{"compound": "Ta2CN", "space_group": "Amm2", "method": "vdW-DF-cx", "density of electronic states g(E) within roughly 0.4 eV on either side of the Fermi level [states/eV per atom]": 0.334}
{"compound": "Ca4RuIrRh2N4", "space_group": "Fmmm, No. 69", "method": "PBEsol", "density of electronic states g(E) within roughly 0.4 eV on either side of the Fermi level [states/eV per atom]": 0.443, "Voigt–Reuss–Hill shear modulus [GPa]": 61.20, "Hill Young's modulus EH [GPa]": 157.0, "highest zone-center phonon frequency of the computed cell [cm^-1]": 831.8, "formation energy referenced to the Pmmm phases of Ca2IrRhN2 and Ca2RuRhN2 [meV/atom]": -2.027, "νH": 0.282}
{"compound": "AgSe", "space_group": "C2/m, No. 12", "method": "LDA", "remark": "doubtful: it relaxed to a cell whose proportions differ from the given one's by over 8%", "density of electronic states g(E) within roughly 0.4 eV on either side of the Fermi level [states/eV per atom]": 0.481}
{"compound": "La4Ru4Si3Ge", "space_group": "I4mm", "system": "at 1.5 GPa", "method": "r2SCAN+SOC", "density of electronic states g(E) within roughly 0.4 eV on either side of the Fermi level [states/eV per atom]": 0.653}
{"compound": "ScPdAgZn", "space_group": "Imm2, No. 44", "method": "HSE12s", "density of electronic states g(E) within roughly 0.4 eV on either side of the Fermi level [states/eV per atom]": 0.448}
{"compound": "Lu10CuAu", "space_group": "I4/mmm", "method": "r2SCAN+SOC", "density of electronic states g(E) within roughly 0.4 eV on either side of the Fermi level [states/eV per atom]": 1.194}
{"compound": "TaNbCo6Al4", "space_group": "I4/mmm, No. 139", "method": "AM05", "density of electronic states g(E) within roughly 0.4 eV on either side of the Fermi level [states/eV per atom]": 0.603}
{"compound": "monoclinic Nb6C5", "method": "r2SCAN+SOC", "density of electronic states g(E) within roughly 0.4 eV on either side of the Fermi level [states/eV per atom]": 0.346}
{"compound": "Ti3Mo3C4N2", "space_group": "P4mm", "method": "HISS", "density of electronic states g(E) within roughly 0.4 eV on either side of the Fermi level [states/eV per atom]": 0.328}
{"compound": "Ta3Mo2WB6", "space_group": "C2", "method": "LDA", "density of electronic states g(E) within roughly 0.4 eV on either side of the Fermi level [states/eV per atom]": 0.335}
{"compound": "B1-MoN", "space_group": "Fm-3m", "method": "r2SCAN", "density of electronic states g(E) within roughly 0.4 eV on either side of the Fermi level [states/eV per atom]": 0.824, "highest zone-center phonon frequency of the computed cell [cm^-1]": 378.0}
{"compound": "Ti3AlCo4", "space_group": "Im-3m, No. 229", "method": "AM05", "density of electronic states g(E) within roughly 0.4 eV on either side of the Fermi level [states/eV per atom]": 0.977, "degree of spin polarisation around EF [%]": 15.15, "largest local spin magnetic moment μ_spin [μB]": 0.578}
{"compound": "AlB2-type TaB2", "space_group": "P6/mmm", "method": "LDA", "density of electronic states g(E) within roughly 0.4 eV on either side of the Fermi level [states/eV per atom]": 0.315}
{"compound": "Cu4Ni2Sn3Sb3", "space_group": "R32, No. 155", "system": "+1% biaxial strain in the (11-20) plane", "method": "r2SCAN", "density of electronic states g(E) within roughly 0.4 eV on either side of the Fermi level [states/eV per atom]": 0.390, "energy difference ΔE with respect to the unstrained lattice [meV/atom]": 1.731, "average in-plane stress (tensile positive) [GPa]": 1.442}
{"compound": "Ti2CoRuPt2Al2", "space_group": "C222, No. 21", "method": "HSE06", "density of electronic states g(E) within roughly 0.4 eV on either side of the Fermi level [states/eV per atom]": 0.213, "degree of spin polarisation around EF [%]": 16.13, "Voigt–Reuss–Hill shear modulus [GPa]": 105.9, "Hill Young's modulus EH [GPa]": 270.9, "highest zone-center phonon frequency of the computed cell [cm^-1]": 380.6, "largest local spin magnetic moment μ_spin [μB]": 1.871}
{"compound": "Pd4SiGe", "space_group": "Imma, No. 74", "method": "r2SCAN", "density of electronic states g(E) within roughly 0.4 eV on either side of the Fermi level [states/eV per atom]": 0.184}
{"compound": "Ti2Co3NiAl6", "space_group": "I4mm, No. 107", "system": "at 6 GPa", "method": "WC", "density of electronic states g(E) within roughly 0.4 eV on either side of the Fermi level [states/eV per atom]": 0.610}
{"compound": "V3SnC2", "space_group": "P63/mmc, No. 194", "system": "on the lattice of V3AlC2", "method": "HSE06", "density of electronic states g(E) within roughly 0.4 eV on either side of the Fermi level [states/eV per atom]": 0.491}
{"compound": "TbCo2Si2", "space_group": "I4/mmm, No. 139", "method": "PBEsol", "density of electronic states g(E) within roughly 0.4 eV on either side of the Fermi level [states/eV per atom]": 1.722, "degree of spin polarisation around EF [%]": -61.85, "highest zone-center phonon frequency of the computed cell [cm^-1]": 417.3, "largest local spin magnetic moment μ_spin [μB]": 5.961}
{"compound": "Ca2Ag3In", "space_group": "Cm, No. 8", "method": "r2SCAN", "density of electronic states g(E) within roughly 0.4 eV on either side of the Fermi level [states/eV per atom]": 0.496, "highest zone-center phonon frequency of the computed cell [cm^-1]": 186.6}
{"compound": "Nb3Mo2WB6", "space_group": "C2", "method": "r2SCAN", "density of electronic states g(E) within roughly 0.4 eV on either side of the Fermi level [states/eV per atom]": 0.346}
{"compound": "Ti3Ta3Al2C4", "space_group": "P-3m1", "method": "r2SCAN+SOC", "density of electronic states g(E) within roughly 0.4 eV on either side of the Fermi level [states/eV per atom]": 0.293}
{"compound": "Hf6ZrTiRh4", "space_group": "I4mm, No. 107", "method": "r2SCAN", "density of electronic states g(E) within roughly 0.4 eV on either side of the Fermi level [states/eV per atom]": 0.722, "highest zone-center phonon frequency of the computed cell [cm^-1]": 236.0, "formation energy referenced to the P4mm phases of Hf3ZrRh2 and Hf3TiRh2 [meV/atom]": 6.742}
{"compound": "ZrPdAg", "space_group": "I4mm, No. 107", "method": "HISS", "density of electronic states g(E) within roughly 0.4 eV on either side of the Fermi level [states/eV per atom]": 0.303}